DFT results

- baddeleyite-type HfO2, vacancy–tungsten complex (V_Hf–W_Hf), net spin 1 μB at charge -1 and 0 μB at charge -2: HISS (remark: one charge is never the lowest (negative U)) total mass-weighted distortion ΔQ (-1/-2) 3.35 amu^½ Å, largest atom displacement on changing charge state, -1/-2 0.21 Å
- AlN, iridium substituting for aluminum (Ir_Al), net spin 3 μB at charge -1 and 2 μB at charge -2: DD-r²SCAN total mass-weighted distortion ΔQ (-1/-2) 5.22 amu^½ Å, largest atom displacement on changing charge state, -1/-2 0.35 Å